crystal	system	method	remark	result
gas-phase ion-pair formation e⁻ + Ta(NEt)F3 → TaF3⁻ + NEt⁺ (rearranged) + e⁻	-	PBE0-D3(BJ)//ωB97X-D3(BJ)	not checked against measurements	thermochemical threshold Eth(0 K) 11.94 eV
bare Cu(111)	tricarbonyl(trimethylenemethane)ruthenium adsorbed on a full inhibitor layer of pivalic acid (bound by tBuCOOH → C5H9O2* + ½ H2; 3.4 per nm²), 1.48 nm² cell	r2SCAN+rVV10	-	closest H···H contact between the adsorbed molecule and the inhibitor layer 2.16 Å; height of the precursor's Ru relative to the undisturbed layer's topmost non-H atom 3.4 Å; Q_Bader(adsorbate) -0.01 e
ionizing electron collision that splits a free PbBr molecule to give Br + Pb⁺ + 2e	-	B2GP-PLYP-D3(BJ)//ωB97X-D3(BJ)	not checked against measurements	thermochemical threshold Eth(0 K) 9.82 eV
adsorbate-free β-Si₃N₄(0001)	surface N atom (bonded to 3 Si; 1.7 Å below the surface's top heavy atom; N-Si 1.73 Å; one of 3 alike)	HSE06 ΔSCF on r2SCAN+rVV10 geometries	its lab check passed, but had no case like this; the surface is metastable, as it has a lower form	N 1s BE (vs. E_vac, one-point calibration to experiment) 402.11 eV